Task: estimate the r2SCAN ΔSCF on r2SCAN+rVV10 geometries result for a surface Si atom (bonded to 3 Si, and to O of the adsorbate; 2.7 Å below the adsorbate-free surface's top heavy atom) beside reacted H2O2 (split into H2O (with no bond to the surface) and O (on Si)) on Si(111), with one CH3 on each top Si atom (coverage 0.87 per nm²) (remark: other products may be lower).
Answer: Si 2p3/2 BE (vs. E_vac of the adsorbate-free surface, one-point calibration to experiment) 103.60 eV, Si 2p3/2 chemical shift referenced to the substrate's own Si 2p3/2 line 0.55 eV, Si 2p3/2 XPS shift due to initial-state effects, measured from the substrate's own peak 0.19 eV and Si 2p3/2 XPS shift due to final-state effects, measured from the substrate's own peak 0.36 eV